Compound  Space group  Case  Method  Lowest optical phonon at the zone centre (negative if imaginary) [cm⁻¹]
theta-TaN  P-6m2  -0.75% biaxial strain parallel to (10-10)  GGA-PBEsol  537.9